Calculated properties

With DFT-r2SCAN, we obtain for one Ar atom captured by the Ir monovacancy in IrO2 (iridium dioxide) [P42/mnm] (nearest neighbors of Ar: 6 O) a shortest Ar-O distance of 2.18 Å and a distance of Ar from the nearest ideal Ir site (a vacated one) of 0.52 Å.